[r2SCAN + spin-orbit coupling] GeN2Sr2 (space group No. 64) (remark: The undoped crystal's own electrons and holes change the coefficient by 10 μV/K or more up to 10²⁰ per cm³ at 300 K, up to 10²⁰ at 600 K and up to 10²⁰ at 900 K, and the second set's often at heavier doping and lower temperature too. Those values, of which some even have their sign reversed, hang on the overlap, and on giving electrons and holes the same relaxation time. r2SCAN can close a real gap. HSE06 gives these bands a gap of 0.01 eV): 300 K conductivity-to-relaxation-time ratio (undoped) = 9.1 ×10¹⁸ per Ω m s, 600 K conductivity-to-relaxation-time ratio (undoped) = 15 ×10¹⁸ per Ω m s, 900 K conductivity-to-relaxation-time ratio (undoped) = 20 ×10¹⁸ per Ω m s
[r2SCAN + spin-orbit coupling] In7Pt3 (space group No. 229) (remark: The undoped crystal's own electrons and holes change the coefficient by 10 μV/K or more up to 10²¹ per cm³ at 300 K, up to 10²¹ at 600 K and up to 10²¹ at 900 K, and the second set's often at heavier doping and lower temperature too. Those values, of which some even have their sign reversed, hang on the overlap, and on giving electrons and holes the same relaxation time. HSE06 gives these bands no gap): 300 K conductivity-to-relaxation-time ratio (undoped) = 390 ×10¹⁸ per Ω m s, 600 K conductivity-to-relaxation-time ratio (undoped) = 390 ×10¹⁸ per Ω m s, 900 K conductivity-to-relaxation-time ratio (undoped) = 380 ×10¹⁸ per Ω m s